1. La4N2SSe2 (C2/m): PET-OMat-S (machine-learned potential) enthalpy of formation -1.9 eV/atom
2. TaNb3W3 (Cmcm): PET-MAD-S 1.6 (machine-learned potential) enthalpy of formation 0.0 eV/atom
3. TaTiP2 (Pc): r²SCAN enthalpy of formation -1.1 eV/atom
4. ordered Mg0.5Zn0.5SiSbAs (C2): HSE enthalpy of formation -0.2 eV/atom
5. CaMgAg4Au (I-4m2): PET-OMAD-S (machine-learned potential) enthalpy of formation -0.3 eV/atom
6. VHfTaC3 (I4mm): mBEEF (remark: doubtful: it includes the strain energy of another functional's geometry) enthalpy of formation -0.6 eV/atom
7. CoNiPtSi3 (Pm): r²SCAN enthalpy of formation -0.4 eV/atom
8. ordered Ba2SiTe2.5S1.5 (P1): PET-OMat-S (machine-learned potential) enthalpy of formation -1.3 eV/atom
9. L12 Pt3Ag (Pm-3m): DFT-LDA (remark: doubtful: it includes the strain energy of another functional's geometry) enthalpy of formation 0.0 eV/atom
10. Ta4TiC5 (Immm): MACE-MPA-0 (machine-learned potential) enthalpy of formation -0.7 eV/atom
11. Rh4Co (R-3m): MACE-MPA-0 (machine-learned potential) enthalpy of formation 0.0 eV/atom
12. Sr6Cu5AgZn6 (P-6): r²SCAN+D3(BJ) enthalpy of formation -0.1 eV/atom